Calculated properties

At the SevenNet-l3i5 (machine-learned potential) level, Ge2SeSO6 (space group Pm, no. 6) (remark: doubtful: it relaxed to a cell whose proportions differ from the given one's by over 8%) shows a lowest optical phonon frequency at Γ (imaginary shown as negative) of 44.67 1/cm.
According to TPSS, a 2D sheet of SnS2 has a lowest optical phonon frequency at Γ (imaginary shown as negative) of 190.0 1/cm.
At the PET-OMAD-S (machine-learned potential) level, Y2CH2 (space group I-4m2) shows a lowest optical phonon frequency at Γ (imaginary shown as negative) of 141.6 1/cm.
At the PBEsol level, antiperovskite Ca3SnO (-1.5% biaxial strain in the (001) plane) shows a lowest optical phonon frequency at Γ (imaginary shown as negative) of 118.5 1/cm.